Calculated properties

Compound  Case  Theory  Remark  Result
a-HfO$_{2}$ surface covered with fluorine at 6.7 atoms/nm²  reaction F* + Hf(NMe2)4 → NMe2* + HfF(NMe2)3 (Hf(NMe2)4 = tetrakis(dimethylamido)hafnium), 1.19 nm² cell  r2SCAN+rVV10  not checked against measurements; one patch of a glass that a learned potential made; the slab has a lower form  reaction energy (from the separated reactants to the adsorbed products) -2.52 eV; reaction energy (from the separated reactants to the separated products) -0.24 eV; desorption energy of the gaseous product 2.27 eV
amorphous SiO$_{2}$ film surface with an areal OH density of 4.1/nm²  reaction C7H5O2* + H* → PhCOOH at a full inhibitor layer of benzoic acid (bound by PhCOOH + OH* → C7H5O2* + H2O; 3.4 per nm²), 1.45 nm² cell  optB88-vdW//r2SCAN+rVV10  r2SCAN+rVV10 missed its lab check on layers' densities and losses; one patch of a glass that a learned potential made; the slab has a lower form  reaction energy (to the adsorbed products) 0.72 eV; reaction energy (to the separated products) 1.83 eV; desorption energy of the gaseous product 1.11 eV
clean (100) surface of TiN  reaction RuO4 → RuO3* + O* at a full inhibitor layer of methanesulfonic acid (bound by MeSO3H → CH3SO3* + ½ H2; 5.6 per nm²), less one molecule per cell,, 1.78 nm² cell  r2SCAN+rVV10  not checked against measurements  reaction energy (from the separated reactants to the adsorbed products) -3.01 eV
clean (110) surface of tungsten  reaction C8H18O3P* → C8H18O2P* + O* at a full inhibitor layer of octylphosphonic acid (bound by OctPO3H2 → PC8H18O3* + ½ H2; 5.4 per nm²), 1.48 nm² cell  RPBE//r2SCAN+rVV10  r2SCAN+rVV10 missed its lab check on layers' densities and losses; the products may lie far above their lowest places  reaction energy (to the adsorbed products) 0.53 eV
clean (0001) surface of ruthenium  reaction [C6H6N]* + Hf(MeCp)2Me2 → Me* + [C6H6N]Hf(MeCp)2Me* (Hf(MeCp)2Me2 = dimethylbis(methylcyclopentadienyl)hafnium) at a full inhibitor layer of aniline (bound by aniline → C6H6N* + ½ H2; 1.9 per nm²), 1.57 nm² cell  optB88-vdW//r2SCAN+rVV10  not checked against measurements  reaction energy (from the separated reactants to the adsorbed products) -1.50 eV